{"formula": "Li3Y7Ge2S8", "sg": "P1", "xc": "DFT (r2SCAN)", "volume [Å³/atom]": 22.1}
{"formula": "celestine (SrSO4)", "xc": "HSE06, of the electrons alone, at long wavelengths", "birefringence": 0.009, "refractive index": 1.608, "expt.": "size of the birefringence 0.009 (celestine, at 589 nm, gamma minus alpha), refractive index 1.62 (celestite, at 589 nm, birefringent)"}
{"formula": "CuMg31Ti7NbN32", "sg": "P1", "xc": "r2SCANh", "calculated band gap with spin-orbit coupling [eV]": 1.93, "density [g/cm³]": 3.30, "energy above competing phases [meV/atom]": 59}
{"formula": "Zn2AsCl", "sg": "I-42d, No. 122", "xc": "r2SCAN+rVV10", "magnetic moment [μB/atom]": 0.00}
{"formula": "DyAgS2", "sg": "R-3m", "xc": "hybrid DFT (HSE06)", "density [g/cm³]": 5.13, "energy above competing phases [meV/atom]": 16}
{"formula": "Pd4CuAg", "sg": "P-3m1, No. 164", "xc": "r2SCAN-L", "volume [Å³/atom]": 15.1}
{"formula": "Y4In2Se7", "sg": "C2/m, No. 12", "xc": "r2SCAN+rVV10", "magnetic moment [μB/atom]": 0.00}
{"formula": "SrGa2O4", "sg": "Pnma, No. 62", "xc": "DFT (r2SCAN)", "shear modulus [GPa]": 89, "Young's modulus [GPa]": 228}
{"formula": "K2LaSb3O10", "sg": "Pnn2, No. 34", "xc": "hybrid DFT (HSE06)", "calculated least direct gap [eV]": 2.53}
{"formula": "Hg11TcTe4S8", "sg": "P1, No. 1", "xc": "r2SCAN+rVV10", "bulk modulus [GPa]": 52}
{"formula": "B2 MgPd", "xc": "DFT (r2SCAN)", "density [g/cm³]": 6.93, "energy above competing phases [meV/atom]": -78, "cohesive energy [eV/atom]": 3.63, "states at Fermi level [per eV per atom]": 0.40}
{"formula": "Li7Be4Mo9Si14N36", "sg": "Amm2, No. 38", "xc": "r2SCAN+rVV10", "magnetic moment [μB/atom]": 0.00}
{"formula": "GaRhSe3 (11-20) surface", "sg": "R3m, No. 160", "xc": "r2SCAN+rVV10", "ionization potential [eV]": 5.03}
{"formula": "AlRuSi14N32", "sg": "P1, No. 1", "xc": "hybrid DFT (HSE06)", "calculated band gap [eV]": 0.90}
{"formula": "BaCu3Ni3Mn(P2O7)4", "sg": "P2, No. 3", "xc": "r2SCAN+U", "density [g/cm³]": 4.23}
{"formula": "HfPt3", "sg": "P6_3/mmc, No. 194", "case": "V_Hf⁰ defect", "xc": "DFT (r2SCAN)", "change of the net moment by a vacancy [μB]": 0.00}